Calculated properties

## non-crystalline SiC hydrogenated to 42 at.% H (cell formula Si40C44H60), one CH4 molecule
transition-state theory on rev-vdW-DF2 on r²SCAN+rVV10 geometries results
remark: not checked against measurements; the glass is a bond-switching model; uncertain by an order of magnitude or more; a real film may be far more permeable; in some cells a lower path may be missing
log10 of the permeability in mol/(m s Pa) (dilute gas, 25 °C, median over 5 cells): -60.3
log10 of the permeability in mol/(m s Pa) (dilute gas, 200 °C, median over 5 cells): -43.7
log10 of the permeability in mol/(m s Pa) (dilute gas, 400 °C, median over 5 cells): -35.3

## densified amorphous SiO2, one HF molecule, at one cell's bottleneck, in a ring of 10 Si and 10 O atoms, centred 1.78 Å from the nearest atom of the undisturbed glass, closest contact H to O 1.57 Å
transition-state theory on r²SCAN+rVV10 results
remark: not checked against measurements; the glass is a bond-switching model; may hold only below about 10^4 Pa; uncertain by an order of magnitude or more; a real film may be far more permeable
log10 of the permeability in mol/(m s Pa) (that cell's, dilute gas, 25 °C): -25.6

## amorphous SiN:H network in which H makes up 20% of the atoms (Si44N62H26 cell), one HF molecule, at the bottleneck of one simulation cell, in a ring of 7 Si and 7 N, centered 0.88 Å from the nearest atom of the unperturbed glass, shortest contact H–H 1.09 Å
transition-state theory on r²SCAN+rVV10 results
remark: not checked against measurements; the glass is a bond-switching model; for the intact gas, which may also react with the glass; uncertain by an order of magnitude or more; a real film may be far more permeable
log10 of the permeability in mol/(m s Pa) (that cell's, dilute gas, 200 °C): -38.9
log10 of the permeability in mol/(m s Pa) (that cell's, dilute gas, 400 °C): -31.9

## a-SiCN:H with 39 at.% H (modeled as Si36N22C28H54), one HCl molecule
transition-state theory on rev-vdW-DF2 on r²SCAN+rVV10 geometries results
remark: not checked against measurements; the glass is a bond-switching model; may hold only below about 10^4 Pa; for the intact gas, which may also react with the glass; uncertain by an order of magnitude or more; a real film may be far more permeable; in some cells what the saddle joins is unconfirmed, or the top is approximate, as no saddle converged, or the gas reacts beyond the saddle, or one of the path's saddles is unconfirmed, so the barrier may be too low
log10 of the permeability in mol/(m s Pa) (dilute gas, 25 °C, median over 5 cells): -28.4

## amorphous MgSiO3, one H2 molecule, at one cell's bottleneck, in a ring of 2 Mg, 3 Si and 5 O atoms, centred 1.98 Å from the nearest atom of the undisturbed glass, closest contact H to O 1.96 Å
transition-state theory on r²SCAN+rVV10 results
remark: not checked against measurements; a learned potential made the glass; bonds of the glass change; uncertain by an order of magnitude or more; a real film may be far more permeable
log10 of the permeability in mol/(m s Pa) (that cell's, dilute gas, 25 °C): -31.9
log10 of the permeability in mol/(m s Pa) (that cell's, dilute gas, 200 °C): -25.2
log10 of the permeability in mol/(m s Pa) (that cell's, dilute gas, 400 °C): -21.7
log10 of the permeability in mol/(m s Pa) (that cell's, dilute gas, 900 °C): -18.2

## a-Nb2O5, one H2 molecule
transition-state theory on r²SCAN on r²SCAN+rVV10 geometries results
remark: not checked against measurements; a learned potential made the glass; uncertain by an order of magnitude or more; a real film may be far more permeable
log10 of the permeability in mol/(m s Pa) (dilute gas, 25 °C, median over 5 cells): -28.5
log10 of the permeability in mol/(m s Pa) (dilute gas, 200 °C, median over 5 cells): -22.9
log10 of the permeability in mol/(m s Pa) (dilute gas, 400 °C, median over 5 cells): -20.0

## H-free a-SiO_xC_y with 9 at.% C (cell composition Si42C10O64), one CO2 molecule, bottleneck of a single cell, ring of 6 Si + 2 C + 4 O, center 1.61 Å from nearest unperturbed host atom, min. contact O–O 2.32 Å
transition-state theory on r²SCAN+rVV10 results
remark: not checked against measurements; the glass is a bond-switching model; may hold only below about 10^3 Pa; for the intact gas, which may also react with the glass; uncertain by an order of magnitude or more; a real film may be far more permeable
log10 of the permeability in mol/(m s Pa) (that cell's, dilute gas, 25 °C): -66.9

## amorphous SiBCN with 8% H (modelled as Si28B24N54C8H10), one HF molecule, at one cell's bottleneck, in a ring of 5 Si, 4 B, 1 C and 8 N atoms, centred 1.73 Å from the nearest atom of the undisturbed glass, closest contact F to H 1.79 Å
transition-state theory on r²SCAN+rVV10 results
remark: not checked against measurements; the glass is a bond-switching model; may hold only below about 10^-2 Pa; for the intact gas, which may also react with the glass; uncertain by an order of magnitude or more; a real film may be far more permeable
log10 of the permeability in mol/(m s Pa) (that cell's, dilute gas, 25 °C): -11.8

## borophosphosilicate glass with three B and two P to 14 Si (modelled as Si28B6P4O75), one Ar atom, at one cell's bottleneck, in a ring of 7 Si, 1 B, 3 P and 11 O atoms, centred 2.36 Å from the nearest atom of the undisturbed glass, closest contact Ar to O 2.69 Å
transition-state theory on r²SCAN+rVV10 results
remark: not checked against measurements; the glass is a bond-switching model; uncertain by an order of magnitude or more; a real film may be far more permeable
log10 of the permeability in mol/(m s Pa) (that cell's, dilute gas, 25 °C): -26.0
log10 of the permeability in mol/(m s Pa) (that cell's, dilute gas, 200 °C): -21.5
log10 of the permeability in mol/(m s Pa) (that cell's, dilute gas, 400 °C): -19.1
log10 of the permeability in mol/(m s Pa) (that cell's, dilute gas, 900 °C): -16.7

## Si27C18O45H54 model of porous organosilicate glass (SiCOH) with two methyls for every three silicon atoms, one CO molecule, at the limiting aperture of a single model cell, centered 3.24 Å from the closest atom of the undeformed glass, with a nearest contact of 2.95 Å from diffusant C to network H
transition-state theory on r²SCAN+rVV10 results
remark: not checked against measurements; the glass is a bond-switching model; what the saddle joins is unconfirmed; a lower path may be missing; the top is approximate, as no saddle converged; uncertain by an order of magnitude or more; a real film may be far more permeable
log10 of the permeability in mol/(m s Pa) (that cell's, dilute gas, 25 °C): -10.6
log10 of the permeability in mol/(m s Pa) (that cell's, dilute gas, 200 °C): -11.3
log10 of the permeability in mol/(m s Pa) (that cell's, dilute gas, 400 °C): -11.5

## a-Al2O3, one Kr atom, bottleneck of one cell, ring = 5 Al + 5 O, d(bottleneck center–nearest atom) = 1.22 Å in the unperturbed host, guest–host d_min = 2.44 Å for Kr···O
transition-state theory on r²SCAN+rVV10 results
remark: not checked against measurements; a learned potential made the glass; bonds of the glass change; uncertain by an order of magnitude or more; a real film may be far more permeable
log10 of the permeability in mol/(m s Pa) (that cell's, dilute gas, 25 °C): -109.4
log10 of the permeability in mol/(m s Pa) (that cell's, dilute gas, 200 °C): -74.3
log10 of the permeability in mol/(m s Pa) (that cell's, dilute gas, 400 °C): -56.5

## amorphous SiO2 with one OH group per six Si atoms (Si36O75H6 model), one N2 molecule
transition-state theory on r²SCAN+rVV10 results
remark: not checked against measurements; the glass is a bond-switching model; uncertain by an order of magnitude or more; a real film may be far more permeable; in some cells the top is approximate, as no saddle converged, or the barrier is only a lower bound for its path
log10 of the permeability in mol/(m s Pa) (dilute gas, 25 °C, median over 5 cells): -28.3
log10 of the permeability in mol/(m s Pa) (dilute gas, 200 °C, median over 5 cells): -23.3
log10 of the permeability in mol/(m s Pa) (dilute gas, 400 °C, median over 5 cells): -20.6

## organosilicate glass (SiCOH) with CH3/Si = 1/3 (Si30C10O55H30 model), one Ne atom
transition-state theory on rev-vdW-DF2 on r²SCAN+rVV10 geometries results
remark: not checked against measurements; the glass is a bond-switching model; uncertain by an order of magnitude or more; a real film may be far more permeable
log10 of the permeability in mol/(m s Pa) (dilute gas, 25 °C, median over 5 cells): -17.1
log10 of the permeability in mol/(m s Pa) (dilute gas, 200 °C, median over 5 cells): -15.7
log10 of the permeability in mol/(m s Pa) (dilute gas, 400 °C, median over 5 cells): -14.9

## amorphous SiOCN with 11% H (modelled as Si40O40N18C10H14), one H2 molecule, at one cell's bottleneck, in a ring of 8 Si, 2 C, 1 N and 5 O atoms, centred 2.1 Å from the nearest atom of the undisturbed glass, closest contact H to O 2.16 Å
transition-state theory on r²SCAN+rVV10 results
remark: not checked against measurements; the glass is a bond-switching model; uncertain by an order of magnitude or more; a real film may be far more permeable
log10 of the permeability in mol/(m s Pa) (that cell's, dilute gas, 25 °C): -20.0
log10 of the permeability in mol/(m s Pa) (that cell's, dilute gas, 200 °C): -17.4
log10 of the permeability in mol/(m s Pa) (that cell's, dilute gas, 400 °C): -16.0

## hydrogenated a-Si containing 10 atomic percent hydrogen (represented by H12Si108), one H2 molecule, at the bottleneck of one cell, 15-membered Si ring, centered 1.4 Å from the nearest atom of the unperturbed glass, shortest contact H–H 1.62 Å
transition-state theory on r²SCAN+rVV10 results
remark: not checked against measurements; a learned potential made the glass; for the intact gas, which may also react with the glass; uncertain by an order of magnitude or more; a real film may be far more permeable
log10 of the permeability in mol/(m s Pa) (that cell's, dilute gas, 25 °C): -28.5
log10 of the permeability in mol/(m s Pa) (that cell's, dilute gas, 200 °C): -22.6
log10 of the permeability in mol/(m s Pa) (that cell's, dilute gas, 400 °C): -19.6

## P-doped silica glass (PSG, atomic P/Si = 1/8, Si32P4O74 supercell), one Xe atom
transition-state theory on PBE0-D3(BJ) on r²SCAN+rVV10 geometries results
remark: not checked against measurements; the glass is a bond-switching model; uncertain by an order of magnitude or more; a real film may be far more permeable; in some cells the gas only turns or shifts at the saddle, or counted from a lower form of the glass
log10 of the permeability in mol/(m s Pa) (dilute gas, 25 °C, median over 5 cells): -52.6
log10 of the permeability in mol/(m s Pa) (dilute gas, 200 °C, median over 5 cells): -38.5
log10 of the permeability in mol/(m s Pa) (dilute gas, 400 °C, median over 5 cells): -31.4
log10 of the permeability in mol/(m s Pa) (dilute gas, 900 °C, median over 5 cells): -24.1

## organosilicate glass (SiCOH) with 25% of its bridges as Si-CH2-Si (Si32C16O48H32 model), one Cl2 molecule
transition-state theory on PBE0-D3(BJ) on r²SCAN+rVV10 geometries results
remark: not checked against measurements; the glass is a bond-switching model; for the intact gas, which may also react with the glass; may be too low, as a cell with no path isn't counted; uncertain by an order of magnitude or more; a real film may be far more permeable; in some cells one of the path's saddles is unconfirmed, so the barrier may be too low
log10 of the permeability in mol/(m s Pa) (dilute gas, 200 °C, median over 2 cells): -41.6
log10 of the permeability in mol/(m s Pa) (dilute gas, 400 °C, median over 2 cells): -34.0

## a-Si2N2O, one H2 molecule
transition-state theory on r²SCAN on r²SCAN+rVV10 geometries results
remark: not checked against measurements; a learned potential made the glass; uncertain by an order of magnitude or more; a real film may be far more permeable
log10 of the permeability in mol/(m s Pa) (dilute gas, 25 °C, median over 5 cells): -37.3
log10 of the permeability in mol/(m s Pa) (dilute gas, 200 °C, median over 5 cells): -28.5
log10 of the permeability in mol/(m s Pa) (dilute gas, 400 °C, median over 5 cells): -24.0
log10 of the permeability in mol/(m s Pa) (dilute gas, 900 °C, median over 5 cells): -19.5

## a-HfSiO4, one Kr atom, at one supercell's bottleneck, ringed by 1 Hf, 5 Si and 6 O atoms and centred 1.86 Å from the nearest atom of the empty host, with a closest Kr–O contact of 2.58 Å
transition-state theory on r²SCAN+rVV10 results
remark: not checked against measurements; a learned potential made the glass; uncertain by an order of magnitude or more; a real film may be far more permeable
log10 of the permeability in mol/(m s Pa) (that cell's, dilute gas, 25 °C): -65.0
log10 of the permeability in mol/(m s Pa) (that cell's, dilute gas, 200 °C): -46.3
log10 of the permeability in mol/(m s Pa) (that cell's, dilute gas, 400 °C): -36.9
log10 of the permeability in mol/(m s Pa) (that cell's, dilute gas, 900 °C): -27.3

## hydrogenated amorphous carbon (a-C:H) with 36% H (modelled as C96H54), one HCl molecule, at one cell's bottleneck, in a ring of 24 C atoms, centred 1.65 Å from the nearest atom of the undisturbed glass, closest contact H to C 1.62 Å
transition-state theory on r²SCAN+rVV10 results
remark: not checked against measurements; the glass is a bond-switching model; for the intact gas, which may also react with the glass; a lower path may be missing; uncertain by an order of magnitude or more; a real film may be far more permeable
log10 of the permeability in mol/(m s Pa) (that cell's, dilute gas, 200 °C): -33.9
log10 of the permeability in mol/(m s Pa) (that cell's, dilute gas, 400 °C): -28.4

## a-Si4O5N2, one Kr atom, at one supercell's bottleneck, ringed by 8 Si, 4 N and 4 O atoms and centred 1.77 Å from the nearest atom of the empty host, with a closest Kr–O contact of 2.53 Å
transition-state theory on r²SCAN+rVV10 results
remark: not checked against measurements; a learned potential made the glass; uncertain by an order of magnitude or more; a real film may be far more permeable
log10 of the permeability in mol/(m s Pa) (that cell's, dilute gas, 25 °C): -79.3
log10 of the permeability in mol/(m s Pa) (that cell's, dilute gas, 200 °C): -55.4
log10 of the permeability in mol/(m s Pa) (that cell's, dilute gas, 400 °C): -43.3
log10 of the permeability in mol/(m s Pa) (that cell's, dilute gas, 900 °C): -31.0

## hydrogenated amorphous silicon carbonitride (SiCN:H) with 21% H (modelled as Si46N32C26H28), one NO molecule
transition-state theory on r²SCAN+rVV10 results
remark: not checked against measurements; the glass is a bond-switching model; the search can miss sites where the gas takes an electron or reacts; for the intact gas, which may also react with the glass; may be too low, as a cell with no path isn't counted; uncertain by an order of magnitude or more; a real film may be far more permeable; in some cells the gas reacts beyond the saddle
log10 of the permeability in mol/(m s Pa) (dilute gas, 25 °C, median over 3 cells): -31.6
log10 of the permeability in mol/(m s Pa) (dilute gas, 200 °C, median over 3 cells): -25.7
log10 of the permeability in mol/(m s Pa) (dilute gas, 400 °C, median over 3 cells): -22.7